We ran DFT-r2SCAN on Ga2CuPdBa (P4/nmm) and found that its number of 4s electrons per gallium atom in filled states is 1.4, its centroid of the occupied Ga 4s PDOS (EF = 0) is -6.09 eV, its number of 4p electrons per gallium atom in filled states is 2.4 and its centroid of the occupied Ga 4p PDOS (EF = 0) is -2.49 eV.
When ReCO4N3H6 (P-1) is calculated with r2SCAN+rVV10, the number of 5d electrons per rhenium atom in filled states is 3.9, the occupied Re 5d band center relative to the valence band maximum is -4.58 eV, the number of 2p electrons per carbon atom in filled states is 1.8, the occupied C 2p band center relative to the valence band maximum is -5.91 eV, the number of 2p electrons per oxygen atom in filled states is 4.7 and the occupied O 2p band center relative to the valence band maximum is -2.44 eV.
We ran DFT-r2SCAN on CoScBN (P4/nmm) and found that its number of 2p electrons per nitrogen atom in filled states is 4.2 and its centroid of the occupied N 2p PDOS (EF = 0) is -5.02 eV.
We ran DFT-r2SCAN on AlCs3Ge2O7 (C2/c) and found that its number of 5p electrons per cesium atom in filled states is 5.9, its occupied Cs 5p band center relative to the valence band maximum is -6.61 eV, its number of 3p electrons per aluminum atom in filled states is 0.7, its occupied Al 3p band center relative to the valence band maximum is -3.57 eV, its number of 4s electrons per germanium atom in filled states is 0.6 and its occupied Ge 4s band center relative to the valence band maximum is -6.91 eV.
When Ca2Cu3ZnGa4 (P-4m2) is calculated with DFT-r2SCAN, the number of 3d electrons per copper atom in filled states is 9.7, the centroid of the occupied Cu 3d PDOS (EF = 0) is -3.32 eV, the number of 3d electrons per zinc atom in filled states is 9.9, the centroid of the occupied Zn 3d PDOS (EF = 0) is -7.52 eV, the number of 4s electrons per gallium atom in filled states is 1.4 and the centroid of the occupied Ga 4s PDOS (EF = 0) is -6.34 eV.
We ran DFT-r2SCAN on Pd8Ti2Sb (C2/m) and found that its number of 3d electrons per titanium atom in filled states is 2.6, its centroid of the occupied Ti 3d PDOS (EF = 0) is -2.63 eV, its number of 4d electrons per palladium atom in filled states is 9.3, its centroid of the occupied Pd 4d PDOS (EF = 0) is -3.29 eV, its number of 5s electrons per antimony atom in filled states is 1.6 and its centroid of the occupied Sb 5s PDOS (EF = 0) is -10.01 eV.
We ran DFT-r2SCAN on Pd8LaCa3 (R3m) and found that its number of 5d electrons per lanthanum atom in filled states is 2.2, its centroid of the occupied La 5d PDOS (EF = 0) is -2.79 eV, its number of 4f electrons per lanthanum atom in filled states is 0.2, its centroid of the occupied La 4f PDOS (EF = 0) is -2.39 eV, its number of 4d electrons per palladium atom in filled states is 9.4 and its centroid of the occupied Pd 4d PDOS (EF = 0) is -2.88 eV.
We ran DFT-r2SCAN on AgRhCa4 (P4/mmm) and found that its number of 4d electrons per rhodium atom in filled states is 9.1, its centroid of the occupied Rh 4d PDOS (EF = 0) is -1.71 eV, its number of 4d electrons per silver atom in filled states is 9.9 and its centroid of the occupied Ag 4d PDOS (EF = 0) is -5.30 eV.
We ran DFT-r2SCAN on ZrYCa2As4 (P2/m) and found that its number of 4d electrons per yttrium atom in filled states is 2.0, its number of 4d electrons per zirconium atom in filled states is 2.7, its number of 4s electrons per arsenic atom in filled states is 1.7, its centroid of the occupied As 4s PDOS (EF = 0) is -9.77 eV, its number of 4p electrons per arsenic atom in filled states is 4.2 and its centroid of the occupied As 4p PDOS (EF = 0) is -1.63 eV.
When Ni6RhZn2 (C2/m) is calculated with DFT-r2SCAN, the number of 3d electrons per nickel atom in filled states is 8.9, the centroid of the occupied Ni 3d PDOS (EF = 0) is -2.02 eV, the number of 4d electrons per rhodium atom in filled states is 8.6, the centroid of the occupied Rh 4d PDOS (EF = 0) is -2.81 eV, the number of 3d electrons per zinc atom in filled states is 10 and the centroid of the occupied Zn 3d PDOS (EF = 0) is -7.36 eV.
We ran DFT-r2SCAN on T2-phase Ta5GeB2 and found that its number of 2p electrons per boron atom in filled states is 2.6 and its centroid of the occupied B 2p PDOS (EF = 0) is -3.50 eV.
When CaMnSiO4 (Cmcm) is calculated with r2SCAN+U, the number of 3d electrons per manganese atom in filled states is 5.2, the occupied Mn 3d band center relative to the valence band maximum is -2.31 eV, the number of 3p electrons per silicon atom in filled states is 0.9, the occupied Si 3p band center relative to the valence band maximum is -4.64 eV, the number of 2p electrons per oxygen atom in filled states is 5.2 and the occupied O 2p band center relative to the valence band maximum is -3.08 eV.
When ZrRuIrGa (F-43m) is calculated with DFT-r2SCAN, the number of 4d electrons per zirconium atom in filled states is 2.9, the centroid of the occupied Zr 4d PDOS (EF = 0) is -3.71 eV, the number of 4d electrons per ruthenium atom in filled states is 7.4, the centroid of the occupied Ru 4d PDOS (EF = 0) is -2.77 eV, the number of 5d electrons per iridium atom in filled states is 8.0 and the centroid of the occupied Ir 5d PDOS (EF = 0) is -3.70 eV.
When Ag6Au2Ga (C2/m) is calculated with DFT-r2SCAN, the number of 4p electrons per gallium atom in filled states is 2.5 and the centroid of the occupied Ga 4p PDOS (EF = 0) is -4.03 eV.
When YPd2Sn4 (Pnma) is calculated with DFT-r2SCAN, the number of 5p electrons per tin atom in filled states is 2.6 and the centroid of the occupied Sn 5p PDOS (EF = 0) is -3.55 eV.
When SrNiCu2 (R-3m) is calculated with DFT-r2SCAN, the number of 3d electrons per nickel atom in filled states is 9.0, the centroid of the occupied Ni 3d PDOS (EF = 0) is -1.37 eV, the number of 3d electrons per copper atom in filled states is 9.8 and the centroid of the occupied Cu 3d PDOS (EF = 0) is -3.13 eV.
When SnTlRbCl6 (P-31c) is calculated with r2SCAN+rVV10, the number of 4p electrons per rubidium atom in filled states is 6.0, the occupied Rb 4p band center relative to the valence band maximum is -8.78 eV, the number of 6s electrons per thallium atom in filled states is 2.0, the occupied Tl 6s band center relative to the valence band maximum is -2.84 eV, the number of 6p electrons per thallium atom in filled states is 0.7 and the number of 5s electrons per tin atom in filled states is 1.1.
When PtSiSb (Pbca) is calculated with DFT-r2SCAN, the number of 5p electrons per antimony atom in filled states is 3.3 and the occupied Sb 5p band center relative to the valence band maximum is -3.43 eV.
We ran r2SCAN+U on NiTi4P6O24 (R-3) and found that its number of 2p electrons per oxygen atom in filled states is 5.0 and its occupied O 2p band center relative to the valence band maximum is -3.04 eV.
When PuPa2Sr3As6 (C2/m) is calculated with r2SCAN+rVV10, the number of 4s electrons per arsenic atom in filled states is 1.5, the centroid of the occupied As 4s PDOS (EF = 0) is -10.41 eV, the number of 4p electrons per arsenic atom in filled states is 4.0 and the centroid of the occupied As 4p PDOS (EF = 0) is -2.41 eV.
When Bi3Sr8AsI4 (R-3m) is calculated with r2SCAN+rVV10, the number of 6s electrons per bismuth atom in filled states is 1.8, the occupied Bi 6s band center relative to the valence band maximum is -9.45 eV, the number of 6p electrons per bismuth atom in filled states is 5.0, the occupied Bi 6p band center relative to the valence band maximum is -0.80 eV, the number of 4s electrons per arsenic atom in filled states is 1.8 and the occupied As 4s band center relative to the valence band maximum is -9.19 eV.
We ran DFT-r2SCAN on Pd2RhSc8 (C2/m) and found that its number of 3d electrons per scandium atom in filled states is 1.8, its centroid of the occupied Sc 3d PDOS (EF = 0) is -1.40 eV, its number of 4d electrons per rhodium atom in filled states is 8.4, its centroid of the occupied Rh 4d PDOS (EF = 0) is -2.94 eV, its number of 4d electrons per palladium atom in filled states is 9.2 and its centroid of the occupied Pd 4d PDOS (EF = 0) is -3.65 eV.
When GdKO2 (R-3m) is calculated with DFT-r2SCAN, the number of 3p electrons per potassium atom in filled states is 6.0, the occupied K 3p band center relative to the valence band maximum is -12.41 eV, the number of 5d electrons per gadolinium atom in filled states is 1.2, the occupied Gd 5d band center relative to the valence band maximum is -1.75 eV, the number of 4f electrons per gadolinium atom in filled states is 7.1 and the occupied Gd 4f band center relative to the valence band maximum is -1.99 eV.
We ran DFT-r2SCAN on SnFeMo (F-43m) and found that its number of 5p electrons per tin atom in filled states is 2.9 and its occupied Sn 5p band center relative to the valence band maximum is -3.04 eV.
When PtZr2Ge (P21/m) is calculated with DFT-r2SCAN, the number of 4d electrons per zirconium atom in filled states is 3.0, the centroid of the occupied Zr 4d PDOS (EF = 0) is -2.23 eV, the number of 5d electrons per platinum atom in filled states is 8.8, the centroid of the occupied Pt 5d PDOS (EF = 0) is -4.18 eV, the number of 4s electrons per germanium atom in filled states is 1.4 and the centroid of the occupied Ge 4s PDOS (EF = 0) is -8.98 eV.
We ran r2SCAN+rVV10 on CuLi4At5 (R3m) and found that its number of 3d electrons per copper atom in filled states is 9.9, its occupied Cu 3d band center relative to the valence band maximum is -1.25 eV, its number of 6p electrons per astatine atom in filled states is 5.6 and its occupied At 6p band center relative to the valence band maximum is -2.69 eV.
When In2Mg7 (P-31m) is calculated with DFT-r2SCAN, the number of 5s electrons per indium atom in filled states is 1.6, the centroid of the occupied In 5s PDOS (EF = 0) is -5.29 eV, the number of 5p electrons per indium atom in filled states is 3.0 and the centroid of the occupied In 5p PDOS (EF = 0) is -2.91 eV.
When SnAlV4 (P4/mmm) is calculated with DFT-r2SCAN, the number of 5p electrons per tin atom in filled states is 3.0 and the centroid of the occupied Sn 5p PDOS (EF = 0) is -3.52 eV.
When SnGaRh2Ca (P4/nmm) is calculated with DFT-r2SCAN, the number of 5s electrons per tin atom in filled states is 1.4, the centroid of the occupied Sn 5s PDOS (EF = 0) is -8.10 eV, the number of 5p electrons per tin atom in filled states is 2.9 and the centroid of the occupied Sn 5p PDOS (EF = 0) is -3.20 eV.
We ran r2SCAN+rVV10 on PbSrSe2 (P4/mmm) and found that its number of 6s electrons per lead atom in filled states is 1.9, its occupied Pb 6s band center relative to the valence band maximum is -7.39 eV, its number of 6p electrons per lead atom in filled states is 1.7, its number of 4p electrons per selenium atom in filled states is 5.0 and its occupied Se 4p band center relative to the valence band maximum is -2.05 eV.
When SnTlSbBr6 (P42nm) is calculated with r2SCAN+rVV10, the number of 5s electrons per antimony atom in filled states is 2.0, the occupied Sb 5s band center relative to the valence band maximum is -8.45 eV, the number of 5p electrons per antimony atom in filled states is 2.1, the number of 4p electrons per bromine atom in filled states is 5.3 and the occupied Br 4p band center relative to the valence band maximum is -2.70 eV.
When Re2Te3Se (P-1) is calculated with r2SCAN+rVV10, the number of 4p electrons per selenium atom in filled states is 4.2 and the occupied Se 4p band center relative to the valence band maximum is -4.37 eV.